Simulation summary

Pd migration along the Ti-terminated Ir(111)/TiN(111) coincidence interface, lattices matched 16:13 by surface cells, in-plane rotation 13.9°, TiN lattice strained to fit by 0.8% and 0.8% by GGA-PBEsol (remark: the same calculation in r2SCAN missed its lab check; an idealized interface; metastable, as the host can rebuild around the defect) -> segregation energy from its most stable site in bulk Ir (negative if bound) -0.30 eV
intergranular diffusion of Ru along the Σ5 (310)[001] symmetrical tilt boundary in fcc Ir by RPBE (remark: the same calculation in r2SCAN missed its lab check; not relaxed in its magnetic state) -> segregation energy from its most stable site in bulk Ir (negative if bound) -0.06 eV